Computed values

When Hf₄Ni₄Bi₃Sb in Fmm2 is calculated with N12 (remark: doubtful: it includes the strain energy of another functional's geometry), the mixing enthalpy with respect to Pmma HfNiBi and Pmma HfNiSb is -0.845 meV/atom. We ran r2SCAN on Hf₂Ni₂BiSb in C2/m (remark: doubtful: it includes the strain energy of another functional's geometry) and found that its mixing enthalpy with respect to Pmma HfNiBi and Pmma HfNiSb is -4.912 meV/atom. When Hf₄Ni₄BiSb₃ in Fmm2 is calculated with rVV10 (remark: doubtful: the cell and its end members may not have kept one structure), the mixing enthalpy with respect to Pmma HfNiBi and Pmma HfNiSb is -1.416 meV/atom.